DFT results

rhombohedral GeSe, (11-20) slab, 3.9-Å-thick slab
functional: PBEsol
specific surface energy: 0.29 J/m²